DFT results

Within DFT (PBEsol), a neutral missing palladium atom (site 1 of 3) in tetragonal Ca₂MgPd₄Sb₃ (space group P4̄m2) (supercell size: 30 atoms, reference: pure elements) is found to have a formation enthalpy of 1.07 eV.
monoclinic Ta₂PdSe₆ (space group C2/m) was studied in r2SCAN+rVV10, where its average DOS within approximately ±0.4 eV of the Fermi level equals 0.152 states/eV per atom.